Formula	Case	Functional	Remark	Result
amorphous HfO2 with 6.7 OH per nm²	reaction Hf(NO3)4 → Hf(NO3)3* + NO3* at a full inhibitor layer of (dimethylamino)trimethylsilane (bound by SiMe3(NMe2) + H* → SiC3H9* + C2H7N; 2.5 per nm²), 1.19 nm² cell, gas at 10 Pa	transition-state theory on optB88-vdW//r2SCAN+rVV10	not checked against measurements; from a constrained structure, not a true saddle; one patch of a glass that a learned potential made; the product can fall back, so it assumes a further step that takes 1 s; the top may be a constrained point on the way into the layer; the top of the way in, as none of the reaction's own was located; with estimated vibrations	log10 of the net rate per site in s⁻¹, ignoring competing reactions (150 °C) -5.6; log10 of the net rate per site in s⁻¹, ignoring competing reactions (250 °C) -7.6; log10 of the net rate per site in s⁻¹, ignoring competing reactions (350 °C) -8.9
bare TiN(100) surface	reaction RuO4 → RuO4* (between the inhibitors) at a full inhibitor layer of 1-hexyne (bound by BuCCH → C6H9* + ½ H2; 5.6 per nm²), 1.78 nm² cell	optB88-vdW//r2SCAN+rVV10	not checked against measurements; its electronic state is in doubt; the adsorbed precursor is ionized, so this holds only at about one per cell; the inhibitors move aside, over an unknown barrier; the top may be a constrained point on the way into the layer	activation barrier (from the adsorbed state) 0.28 eV
bare W(110)	reaction HfCp(NMe2)3 → C11H22HfN3* + H* (by C-H scission; HfCp(NMe2)3 = (cyclopentadienyl)tris(dimethylamido)hafnium) at a full inhibitor layer of ethanethiol (bound by EtSH → C2H5S* + ½ H2; 6.1 per nm²), 1.48 nm² cell, gas at 10 Pa	transition-state theory on r2SCAN+rVV10	not checked against measurements; an unconfirmed saddle; with estimated vibrations	log10 of the rate constant of the reaction from the adsorbed state in s⁻¹ (250 °C) -16.8
amorphous Si3N4 with 4.3 NH2 and 4.3 NH per nm², carrying the product of N-H* + MoO2(acac)2 → N-MoO2(acac)* + Hacac	reaction MoO2(acac)* + H2 → MoHO2* + Hacac, 2.33 nm² cell	r2SCAN+rVV10	its edge-sharing tetrahedra may be unusually reactive; one patch of a glass that a learned potential made; the precursor's own reaction is doubtful; the reference surface relaxed to a lower form; the slab has a lower form	length of the new Mo-H bond in the product 1.73 Å
Si(100)-(2×1), with one H on each dimer atom, carrying the product of Mo(PhEt)2 → Mo(PhEt)* + PhEt (with further changes of bonds)	reaction MoH2(PhEt)* + H2 → MoH3(PhEt·H)*, 1.18 nm² cell	r2SCAN+rVV10	not checked against measurements; a lower path may exist; the precursor's own reaction is doubtful	activation barrier (from the adsorbed state) 1.52 eV; transition-state energy (relative to the separated reactants) 1.45 eV
amorphous SiO2 film surface with an areal OH density of 4.1/nm²	reaction O-H* + GaCl3 → O-GaCl2* + HCl at a full inhibitor layer of (dimethylamino)trimethylsilane (bound by SiMe3(NMe2) + H* → SiC3H9* + C2H7N; 2.8 per nm²), less one molecule per cell,, 1.45 nm² cell, gas at 10 Pa	transition-state theory on r2SCAN+rVV10	not checked against measurements; one patch of a glass that a learned potential made; the slab has a lower form; with estimated vibrations	log10 of the net rate per site in s⁻¹, ignoring competing reactions (150 °C) 3.1; log10 of the net rate per site in s⁻¹, ignoring competing reactions (250 °C) 2.5; log10 of the net rate per site in s⁻¹, ignoring competing reactions (350 °C) 2.0
bare Cu(111)	reaction Ru(PhEt)(Et-chd) → Ru(PhEt)* + Et-chd* (Ru(PhEt)(Et-chd) = (1-ethyl-1,4-cyclohexadiene)(ethylbenzene)ruthenium) at a full inhibitor layer of acetylacetone (enol) (bound by Hacac → C5H7O2* + ½ H2; 2.7 per nm²), 1.48 nm² cell, gas at 10 Pa	transition-state theory on optB88-vdW//r2SCAN+rVV10	not checked against measurements; a by-product's leaving isn't counted; a spectator ligand has slipped on or left its metal; an unconfirmed saddle; the inhibitors move aside, over an unknown barrier; with estimated vibrations	log10 of the net rate per site in s⁻¹, ignoring competing reactions (150 °C) -18.4; log10 of the net rate per site in s⁻¹, ignoring competing reactions (250 °C) -14.8; log10 of the net rate per site in s⁻¹, ignoring competing reactions (350 °C) -12.3
clean Ru(0001)	reaction Ru(cymene)(chd) → C16H21Ru* + H* (by C-H scission; Ru(cymene)(chd) = (1,3-cyclohexadiene)(p-cymene)ruthenium) at a full inhibitor layer of bis(dimethylamino)dimethylsilane (bound by SiMe2(NMe2)2 → SiC6H17N2* + ½ H2; 1.9 per nm²), less one molecule per cell,, 1.57 nm² cell, gas at 10 Pa	transition-state theory on rev-vdW-DF2//r2SCAN+rVV10	not checked against measurements; from a constrained structure, not a true saddle; the top may be a constrained point on the way into the layer; with estimated vibrations	Arrhenius activation energy of the reaction from the adsorbed state (250 °C) 0.86 eV; log10 of the rate constant of the reaction from the adsorbed state in s⁻¹ (250 °C) 4.0; log10 of the reaction probability per collision (250 °C) -4.4